At the r2SCAN level, tetragonal SnPd₄Mg₃ in I4/mmm shows a nearest neighbours (Mg–Pd) of 2.76 Å and a nearest neighbours (Pd–Sn) of 2.76 Å.
At the r2SCAN level, FeRh2 in Cm shows an electrons per atom (filled shells, Fe 3d) of 6.5, a band centre from the Fermi level (filled shells, Fe 3d) of -3.29 eV, an electrons per atom (filled shells, Rh 4d) of 8.3 and a band centre from the Fermi level (filled shells, Rh 4d) of -2.99 eV.
At the r2SCAN level, Ca3Mg8Zn3 in Immm shows a nearest neighbours (Mg–Zn) of 2.74 Å, a nearest neighbours (Ca–Zn) of 3.13 Å and a nearest neighbours (Ca–Mg) of 3.39 Å.
According to r2SCAN+rVV10, tetragonal Bi₅Ca₈Sb in I4̄ has a resistivity times mean free path along worst axis of 40.5 ×10⁻¹⁶ Ω m².
According to r2SCAN+U shifted to the HSE06 gap, monoclinic CoTi₂O₁₀P₂ in P2₁/c has a refractive index at long wavelengths of 1.93, an electronic permittivity of 3.71, a refractive index at 589 nm of 1.98, a birefringence at long wavelengths of 0.196, a birefringence at 589 nm of 0.226 and a Abbe number of 24.
At the r2SCAN+rVV10 level, monoclinic PuInPb₂Br₈ in P2/m shows a magnetisation of 0.13 T.
At the HSE06 level, monoclinic C₁₁H₁₆O₂S₅ in P2₁ shows a calculated least direct gap of 3.21 eV and a calculated band gap with spin-orbit coupling of 3.21 eV.
According to r2SCAN, trigonal AlFe₈NbTa₂ in P3m1 has a resistivity times mean free path along worst axis of 21.5 ×10⁻¹⁶ Ω m² and a spin polarisation of current of -16 %.
According to r2SCAN shifted to the HSE06 gap, half-Heusler CoHfAs has a refractive index at long wavelengths of 3.90, an electronic permittivity of 15.2, a refractive index at 589 nm of 4.75, an onset of direct absorption at 1 per μm of 2.35 eV, a calculated onset above band gap of 0.55 eV and an onset of direct absorption at 10 per μm of 2.40 eV.
According to r2SCAN+U, monoclinic NaMnCO₇P in P2₁ has a net moment of 0.00 μB/atom.
At the r2SCAN level, KCuTiS3 in P21/m shows a quadrupole coupling size (Cu) of 8.09 MHz, a highest NQR line (Cu) of 4.15 MHz, a field gradient Vzz (Ti) of -2.58 ×10²¹ V/m², a field gradient's asymmetry (Ti) of 0.41, a quadrupole coupling size (Ti) of 15.4 MHz and a highest NQR line (Ti) of 3.24 MHz.
At the r2SCAN+rVV10 level, orthorhombic Zn₂Y₅Te₂ in Cmce shows an energy of formation of -0.89 eV/atom.
At the r2SCAN+rVV10 level, C14H30CuN8O2S2 in P-1 shows an other spins edge below the valence band top of 0.51 eV and an other spins edge above the conduction band bottom of 2.77 eV.
At the r2SCAN level, tetragonal Al₃PdSr in I4mm shows an energy of formation of -0.56 eV/atom.
According to r2SCAN, hexagonal Ir₁₉Y₅Si₁₂ in P6̄2m has a nearest neighbours (Ir–Si) of 2.32 Å and a nearest neighbours (Y–Si) of 3.00 Å.
According to HSE06, monoclinic TcI₃Br in P2₁/m has a calculated least direct gap of 1.14 eV.
At the r2SCAN level, monoclinic Ag₈Cu in C2/m shows a unscreened plasma energy of free electrons of 8.81 eV, a least unscreened plasma energy over polarisations of 8.75 eV, a plasmonic quality −ε1/ε2 at 633 nm of 13, a sunlight absorbed by an opaque piece of 10 %, a daylight through a 10 nm film of 59 % and a width of hyperbolic range of 0.00 eV.
At the r2SCAN+rVV10 level, the 121Sb Mössbauer spectrum of hexagonal GaK₃Cs₆Sb₄ in P6₃/mmc shows a mean isomer shift against InSb of 0.80 mm/s.
According to r2SCAN, Nb3W13 in Amm2 has an interband ε2 (0.5 eV) of 30, an interband ε2 (0.75 eV) of 21, an interband ε2 (1 eV) of 28, an interband ε2 (1.25 eV) of 32, an interband ε2 (1.5 eV) of 30 and an interband ε2 (2 eV) of 24.
According to r2SCAN+rVV10, NaGdIn2Br6 in C2 has a nearest neighbours (Gd–Br) of 2.81 Å, a nearest neighbours (Na–Br) of 2.96 Å and a nearest neighbours (In–Br) of 3.17 Å.
At the r2SCAN level, monoclinic Sn₂Au₅Ag₅ in C2/m shows an electrons per atom (filled shells, Ag 4d) of 9.9, a band centre from the Fermi level (filled shells, Ag 4d) of -4.81 eV, an electrons per atom (filled shells, Au 5d) of 9.7, a band centre from the Fermi level (filled shells, Au 5d) of -4.62 eV, an electrons per atom (filled shells, Sn 5s) of 1.7 and a band centre from the Fermi level (filled shells, Sn 5s) of -7.41 eV.
At the r2SCAN level, monoclinic AuZr₂ in C2/m shows a mean Bader basin volume (Zr) of 18.7 Å³ and a mean Bader basin volume (Au) of 25.7 Å³.
According to r2SCAN, monoclinic Nb₁₀LiO₁₈ in P2₁/c has a net moment of 0.00 μB/atom.
According to r2SCAN+rVV10, monoclinic C₅H₁₀ClN₃ in P2₁/c has a shear modulus of 6.0 GPa, a Young's modulus of 16.0 GPa, a Poisson ratio of 0.33, a density of 1.40 g/cm³, a hydrostatic bulk modulus of 14.3 GPa and a universal anisotropy index of 1.5.